| Crystal | Space group | System | Theory | Remark | Result |
|---|---|---|---|---|---|
| amorphous ternary oxide containing indium and gallium in a mole ratio of 1 to 1 | - | In atom (bonded to 6 O; 3.52 Å from the defect) at an O vacancy holding two H (charge +2; as one H on metal and a hydroxyl; the missing O was bonded to 3 In and 1 Ga; nearest metals In at 2.0 Å, In at 2.2 Å, Ga at 2.4 Å, In at 2.8 Å and In at 3.8 Å) | r2SCAN | not checked against measurements; a learned potential made the glass; without the cell's charged background, about 0.2 eV higher per unit of positive charge; with the core hole its sign may differ | In 1s binding energy shift in the initial-state approximation, relative to the In mean in the pristine film 0.01 eV; initial-state In 1s core-level shift (CLS) from the same atom's binding energy in the pristine structure 0.03 eV |
| Y-doped InGaZnO<sub>4</sub> (R3m, 11.1% of Zn sites substituted, 1.4×10²¹ cm⁻³) | - | crystal with Ga and Zn in separate layers, periodic array of neutral dopants, at the undoped r2SCAN lattice, no spin-orbit coupling | TASK on r2SCAN geometries | the same calculation in HSE06 missed its lab check | computed host band gap change from the same number of free electrons alone (jellium countercharge, no dopant atoms) -0.034 eV; shift of the absorption edge to higher energy in the dopant-free host with the same number of extra electrons in jellium 1.243 eV; electron effective mass from the plasma frequency (undoped host in jellium, same n) 0.473 m0; unscreened ω<sub>p</sub> of the jellium-compensated pristine host at equal electron concentration 1.99 eV |
| CH adsorbed on Ir(111) with a precoverage of 5.8 CH<sub>3</sub>C nm⁻² | - | 1.03 nm² cell | optB88-vdW//rev-vdW-DF2 | the same calculation in rev-vdW-DF2 missed its lab check on clean surfaces | ΔE<sub>form</sub> (ref. CH<sub>4</sub>(g) and H<sub>2</sub>(g)) 0.88 eV; coverage-induced change in adsorption energy from the clean surface (positive if weaker) 0.39 eV |
| hexagonal La<sub>2</sub>O<sub>3</sub> | P-3m1 | Sr–Si defect pair (SrLa–SiLa), charge 0, C1 but nearly Cs symmetry, local vibrational mode: the 3rd highest of 4, mainly a stretch of O-Si | r2SCAN | - | mode kinetic energy fraction on O at 1.67 Å from the defect's Si 0.64; fraction of the mode's kinetic energy localized on the defect's Si atom 0.21; fraction of the mode's kinetic energy on an O atom 1.65 Å from the defect's Si (larger fraction of 2 such atoms) 0.06; fractional contribution to the mode's kinetic energy from the smaller contributor of 2 oxygen atoms 1.65 Å from the defect's silicon 0.05; mode kinetic energy fraction on O at 1.66 Å from the defect's Si 0.04; angle between the c axis and the displacement of the defect Si atom 6 ° |
| the reaction CH3CH(CH3)OH* → CH3C(CH3)OH* + H* on Ru(0001) precovered with 1.3 PhEt per nm² | - | 1.59 nm² cell, PhEt: ethylbenzene | r2SCAN+rVV10//rev-vdW-DF2 | the same calculation in rev-vdW-DF2 missed its lab check on clean surfaces' barriers; the clean surface's cell may differ in width | ΔE<sub>TS</sub> relative to the clean surface (gas-phase reference for both) 0.11 eV |
| GaAs | F-43m | Cd on Ga's site at the Ga core of the 30° Shockley partial, Burgers vector 1/6⟨112⟩, line along ⟨110⟩, glide plane (111), core structure: glide set, with its core atoms paired along the line, one defect per 16.0 Å of line | r2SCAN | - | nearest-neighbor distance of Cd at the dislocation core, charge state +1 2.51 angstrom; Löwdin charge on Cd at the dislocation core in charge state +1 1.22 e; distance from the dislocation core center to the most stable site, q = +1 0.7 angstrom; excess Voronoi volume, in the undecorated dislocation core, of the lowest-energy site for defect charge +1 -1.0 % |
| ordered Hf<sub>0.5</sub>Zr<sub>0.5</sub>O<sub>2</sub> | Pc | Co at the Hf position (CoHf), polar orthorhombic phase, Hf and Zr in alternate (001) planes, charge -1, spin 2, about C1 symmetry, nucleus: Co with 6 O at 1.86 to 2.22 Å, part of the defect and with the most spin | HSE06 | transition-metal guests' couplings missed their lab check; the orbital term is left out, and may be large | smallest-magnitude principal value of the ⁵⁹Co hyperfine tensor -67.7 MHz; ⁵⁹Co principal hyperfine coupling constant (second largest in magnitude) -199 MHz; ⁵⁹Co A-tensor principal component (largest in magnitude) -218 MHz; core spin-polarization correction to the ⁵⁹Co isotropic hyperfine parameter a<sub>iso</sub> -207 MHz |
| amorphous ternary oxide containing gallium and zinc in a mole ratio of 2 to 1 | - | Ga atom (bonded to 4 O; 2.47 Å from the defect) at interstitial H (charge -1; as a hydroxyl; nearest metals Ga at 2.5 Å, Zn at 2.5 Å, Zn at 2.5 Å, Ga at 3.0 Å and Ga at 3.0 Å) | HSE06 on r2SCAN geometries | such values missed their lab check; a learned potential made the glass; metals trap two of the electrons; includes a lasting rearrangement of the glass; the sign means little, as η is near 1 | ⁷¹Ga quadrupole coupling C_Q (eQV_zz/h) 13.2 MHz |
| hydroxylated Al<sub>2</sub>O<sub>3</sub>(0001) of the α phase, with 15.3 bridging OH groups per nm² | - | reaction O-H* + Si(NCO)4 → O-Si(NCO)3* + HNCO (first ligand exchange), 1.37 nm² cell | RPBE//r2SCAN+rVV10 | not checked against measurements | adsorption energy prior to reaction (negative values indicate binding) 0.33 eV; ΔE from infinitely separated reactants to infinitely separated products 0.38 eV; E(separated products) − E(separated reactants) at the best site found 0.36 eV; energy change on going from infinitely separated reactants to surface-bound products, before any desorb 0.43 eV; desorption energy of the gas-phase product -0.05 eV |
| Ir1 Si1 | Pnma | Ag diffusion by exchange with a vacancy, on Ir's site, paired with a vacancy of Ir, axes b < a < c | RPBE on r2SCAN geometries | not checked against measurements | solute–vacancy binding energy (positive = attractive) 0.04 eV |
| the gas-phase silylation ScCl3 + Si2Cl6 → Sc(SiCl3)Cl2 + SiCl4 | - | - | ωB97X-D3(BJ) | - | Sc–Cl bond distance (reacting bond, first reactant) 2.27 angstrom; Sc–Cl Mayer bond order in the first reactant (reacting bond) 1.09; Hirshfeld stockholder charge of the first reactant's scandium atom 0.70 e; reactive silicon–silicon bond length in the second reactant 2.31 angstrom; order of the reacting silicon-silicon bond in the second reactant from Mayer analysis 0.90; q<sub>Hirshfeld</sub>(Si) at the reaction site in reactant 2 0.24 e |
| the transition state of the gas-phase protolysis NbCp(CO)4 + HI → NbI(CO)4 + CpH | - | singlet path | ωB97X-D3(BJ) | - | forming H–C bond length 1.27 angstrom; H–C Mayer bond order (forming bond) 0.53 |